{"compound": "yttrium niobate (YNbO₄)", "space_group": "No. 65", "system": "at 5 GPa", "method": "GGA-PBEsol", "hole conductivity effective mass (directional harmonic mean) [m₀]": 2.097}
{"compound": "ordered In₀.₂₅Sc₀.₂₅Al₀.₅N", "space_group": "No. 6", "method": "GGA-PBEsol", "hole conductivity effective mass (directional harmonic mean) [m₀]": 0.632}
{"compound": "cubic Ba₂BiTaO₆", "space_group": "No. 225", "system": "+0.75% uniaxial strain along [001]", "method": "GGA-PBE", "hole conductivity effective mass (directional harmonic mean) [m₀]": 0.368, "total energy per atom referenced to zero strain [meV per atom]": 0.537, "uniaxial stress σ (positive in tension) [GPa]": 1.602}
{"compound": "Li₃InAs₂Mo₂O₁₄", "space_group": "No. 2", "method": "r²SCAN", "remark": "doubtful", "hole conductivity effective mass (directional harmonic mean) [m₀]": 3.233}
{"compound": "matlockite-type BaFI", "system": "-2.25% uniaxial strain along [110], other dimensions held", "method": "GGA-PBEsol", "hole conductivity effective mass (directional harmonic mean) [m₀]": 0.816, "total energy per atom referenced to zero strain [meV per atom]": 3.621, "uniaxial stress σ (positive in tension) [GPa]": -1.726}
{"compound": "KF", "space_group": "Fm-3m", "method": "PBE+SOC", "remark": "doubtful", "hole conductivity effective mass (directional harmonic mean) [m₀]": 2.843}
{"compound": "Ba₃Sc₂O₆", "space_group": "No. 139", "method": "DFT-LDA", "hole conductivity effective mass (directional harmonic mean) [m₀]": 1.314}
{"compound": "WSSe", "system": "two-dimensional crystal", "method": "DFT-LDA", "hole conductivity effective mass (directional harmonic mean) [m₀]": 0.436}
{"compound": "ordered GeZr₀.₅Ti₀.₅O₃", "space_group": "No. 99", "method": "r²SCAN", "hole conductivity effective mass (directional harmonic mean) [m₀]": 0.713}
{"compound": "K2TaNbO6", "space_group": "Pmm2", "system": "+3.6% shear strain between [001] and [100]", "method": "GGA-PBE", "remark": "doubtful: the cells may differ in a second way, such as a distortion that only some of them made, so their differences needn't come from the stated change", "hole conductivity effective mass (directional harmonic mean) [m₀]": 1.562, "total energy per atom referenced to zero strain [meV per atom]": 3.458, "shear stress component [GPa]": 2.926}
{"compound": "ordered InGa₀.₅Al₀.₅O₃", "space_group": "No. 187", "method": "r²SCAN", "hole conductivity effective mass (directional harmonic mean) [m₀]": 1.905, "G_VRH [GPa]": 89.53, "Young's modulus (Voigt–Reuss–Hill average) [GPa]": 234.1, "stiffness matrix element C11 [GPa]": 306.5, "stiffness matrix element C12 [GPa]": 162.3}
{"compound": "Ga₂AlAs₃", "space_group": "No. 9", "method": "GGA-PBE", "hole conductivity effective mass (directional harmonic mean) [m₀]": 0.108, "energy per atom referenced to the Imm2 atomic arrangement [meV per atom]": -0.002}
{"compound": "GdGa2AlO6", "space_group": "Cm", "system": "on the lattice of InGa2AlO6", "method": "GGA-PBEsol", "remark": "doubtful", "hole conductivity effective mass (directional harmonic mean) [m₀]": 2.045}
{"compound": "ferroelectric lithium niobate", "space_group": "No. 161", "system": "-3% biaxial strain in the (11-20) plane", "method": "GGA-PBEsol", "remark": "doubtful", "hole conductivity effective mass (directional harmonic mean) [m₀]": 2.081}
{"compound": "B₃Al₂Sb₅", "space_group": "No. 5", "method": "r²SCAN", "hole conductivity effective mass (directional harmonic mean) [m₀]": 0.182}
{"compound": "zinc-blende AlP", "space_group": "F-43m", "method": "GGA-PBEsol", "hole conductivity effective mass (directional harmonic mean) [m₀]": 0.344}
{"compound": "ordered Ca₀.₅Sr₀.₅ZrO₃", "space_group": "No. 65", "method": "GGA-PBE", "hole conductivity effective mass (directional harmonic mean) [m₀]": 1.293, "total-energy difference E − E_Amm2 [meV per atom]": -33.57}
{"compound": "ordered Sc₀.₇₅In₀.₂₅N", "space_group": "No. 215", "system": "-0.5% biaxial strain in the (111) plane", "method": "rev-vdW-DF2", "remark": "doubtful", "hole conductivity effective mass (directional harmonic mean) [m₀]": 3.551}
{"compound": "LiMgAlF₆", "space_group": "No. 149", "method": "GGA-PBEsol", "remark": "doubtful", "hole conductivity effective mass (directional harmonic mean) [m₀]": 2.323}
{"compound": "ZnInAlO₄", "space_group": "No. 74", "system": "-4.5% uniaxial strain along [010]", "method": "r²SCAN", "remark": "doubtful", "hole conductivity effective mass (directional harmonic mean) [m₀]": 1.791}
{"compound": "SnGe₂C₃", "space_group": "No. 9", "system": "P1 order", "method": "revPBE", "hole conductivity effective mass (directional harmonic mean) [m₀]": 0.313}
{"compound": "Ba₂GaNbO₆", "space_group": "No. 25", "method": "GGA-PBE", "remark": "doubtful", "hole conductivity effective mass (directional harmonic mean) [m₀]": 1.488}
{"compound": "SnPbHf₂O₆", "space_group": "No. 38", "method": "DFT-LDA", "hole conductivity effective mass (directional harmonic mean) [m₀]": 0.542}
{"compound": "InGaO₃", "space_group": "No. 8", "system": "+3.6% biaxial strain in the (001) plane, other dimensions held", "method": "GGA-PBE", "remark": "doubtful", "hole conductivity effective mass (directional harmonic mean) [m₀]": 0.735}
{"compound": "Mg₅Cd₂O₇", "space_group": "No. 139", "method": "GGA-PBE", "hole conductivity effective mass (directional harmonic mean) [m₀]": 0.686}
{"compound": "K3NbO8", "space_group": "I-42m", "system": "on the lattice of Rb3NbO8", "method": "revTPSS", "remark": "doubtful", "hole conductivity effective mass (directional harmonic mean) [m₀]": 5.061}
{"compound": "Sr₃ZrSn₂O₉", "space_group": "No. 65", "system": "+2% biaxial strain in the (010) plane", "method": "SCAN", "remark": "doubtful", "hole conductivity effective mass (directional harmonic mean) [m₀]": 1.217}
{"compound": "ordered BaHf₀.₂₅Zr₀.₂₅Ti₀.₅O₃", "space_group": "No. 139", "system": "+1% biaxial strain in the (001) plane", "method": "GGA-PBEsol", "remark": "doubtful", "hole conductivity effective mass (directional harmonic mean) [m₀]": 1.196}
{"compound": "wurtzite cadmium selenide", "space_group": "No. 186", "system": "-1.2% biaxial strain in the (0001) plane", "method": "PBE+D3(BJ)", "hole conductivity effective mass (directional harmonic mean) [m₀]": 0.188, "total energy per atom referenced to zero strain [meV per atom]": 2.197, "mean in-plane stress σ∥ (positive = tensile) [GPa]": -0.965, "experiment": "unstrained CdSe (P63mc): hole mass = 0.6 m_e (density-of-states)"}
{"compound": "ordered Mg₀.₂₅Cd₀.₂₅Zn₀.₅O", "space_group": "No. 6", "system": "+3% shear strain between [100] and [010]", "method": "WC", "hole conductivity effective mass (directional harmonic mean) [m₀]": 0.522, "total energy per atom referenced to zero strain [meV per atom]": 1.116, "shear stress component [GPa]": 0.931}
{"compound": "zinc sulfide (ZnS)", "space_group": "No. 156", "method": "GGA-PBEsol", "hole conductivity effective mass (directional harmonic mean) [m₀]": 0.387, "experiment": "ZnS (phase not stated): hole mass = 0.57 m_e (weighted average)"}
{"compound": "Zr₂SiN₄", "space_group": "No. 6", "method": "DFT-LDA", "remark": "doubtful", "hole conductivity effective mass (directional harmonic mean) [m₀]": 1.946}